Computed values

| formula | space group | system | method | remark | result |
|---|---|---|---|---|---|
| trigonal Mg₄Ta₂S₉ | No. 165 | - | TPSS | - | conduction-band effective mass 0.54 mₑ |
| ScInN2 | R-3m | +2% biaxial strain in the (0001) plane | PBEsol | - | cell volume per atom 12.2 A^3/atom |
| ordered Sn₀.₂₅Ge₀.₇₅Se | - | two-dimensional crystal, -1.6% biaxial strain in its plane | rSCAN | doubtful: it relaxed to a cell whose proportions differ from the given one's by over 8% | EA 3.41 eV |
| monoclinic ordered In₀.₇₅Ga₀.₁₂₅Al₀.₁₂₅P | No. 6 | - | PBE+D3(BJ) | - | conduction-band effective mass 0.12 mₑ |
| cubic K₂SeBr₆ | No. 225 | -0.5% uniaxial strain along [110] | PBE | doubtful | conduction-band effective mass 0.39 mₑ |
| V6GaSn | Pm-3 | no spin | LDA | - | density of states within about 0.2 eV of the Fermi energy 1.779 states/eV per atom |
| CdSnO2 | P4/nmm | - | MACE-MPA-0 (machine-learned potential) | doubtful: it includes the strain energy of another functional's geometry | enthalpy of formation -1.13 eV atom⁻¹ |
| Ga2SeS | P-6m2 | - | PBE+D3(BJ) | - | cell volume per atom 23.1 A^3/atom |